DFT results

Crystal & Case & Method & Remark & Energy change per cell on H$_2$O uptake, relative to the bare film (negative if favourable) [eV] \\
\hline
vacuum-separated ZrO$_2$ (001) slab containing 12 cation planes and constructed from the non-centrosymmetric orthorhombic structure (space group Pca2_1) & polar axis along c, 2 H$_2$O adsorbed on each surface and 1 H⁺ transferred from the positive to the negative surface per 27 Å² cell & r2SCAN on r2SCAN+rVV10 geometries & not checked against measurements; rough, as the bare film leaves this phase & -6.525 \\